DFT results

Q: What does DFT (LDA) give for a (11-20) slab of Y2PTe (No. 194) (8.1 Å film)?
A: The work function Φ is 3.81 eV.

Task: estimate the r²SCAN+SOC result for Ag on the Zn site (next to 3 In and 6 Sc) in InZnSc (No. 157) (1 in 9) (remark: doubtful: it includes the strain energy of another functional's geometry).
Answer: energy of substitution 0.09 eV